DFT results

Crystal; Symmetry; Theory; B_0 [GPa]
langasite-type Ba3Fe3TaSi2O14; -; r2SCAN+U; 93
Sc5Si2Bi2; Cmce; r2SCAN; 73
Mg3 Rh2 Zr1; Amm2; r2SCAN; 80
lisitsynite (KSi2BO6); -; r2SCAN; 62
C2 In1 S1 Ti4; P-6m2; r2SCAN; 156
Hf2 O1 Zr1; Cc; r2SCAN; 152
Bi2 In3 O8; C2/m; r2SCAN; 123
BaIrO5; P-1; r2SCAN; 63
Mn2Au; I4/mmm; r2SCAN; 112
ScZr5Ga3; P63/mcm; r2SCAN; 106
Ir1 Na3 O4; Cmmm; r2SCAN; 87
Mn2 Pd1 Zr3; P4/mmm; r2SCAN; 96
Ba1 F6 Zn2; C2/m; r2SCAN; 56
Al8 Ni1; I4/mmm; r2SCAN; 106
Ba1 Ca1 O7 Ta2; Immm; r2SCAN; 140
Ni2 Pd1 Pt3; P4/mmm; r2SCAN; 230
epsilon-vanadyl phosphate; Cc; r2SCAN; 58
Ge1 H2 K3 N1 O3; P-1; r2SCAN; 35
Ag2TaV2S6; P-1; r2SCAN; 57
Nb3Mn; Immm; r2SCAN; 126
Gd1 O24 Y15; C2; r2SCAN; 148
Cs1 Nd1 O2; P63/mmc; r2SCAN; 76
Al2 La3 O7; I4/mmm; r2SCAN; 189
YSc4In15; P4/mmm; r2SCAN; 64